First-principles data

Formula & Symmetry & Method & Remark & Mixing enthalpy with respect to P-3m1 BaCaAu2As2 and P-3m1 BaCaAu2P2 [meV per atom] \\
\hline
Au4Ca2Ba2AsP3 & Cm & HSE & - & 2.079 \\
Au2CaBaAsP & C2/m & vdW-DF-C09 & doubtful: it includes the strain energy of another functional's geometry & -0.335 \\